First-principles data

MgAu4Al (C2/m) was studied in r2SCAN meta-GGA, where its shortest Au–Al distance equals 2.64 Å and its shortest Mg–Au distance equals 2.79 Å.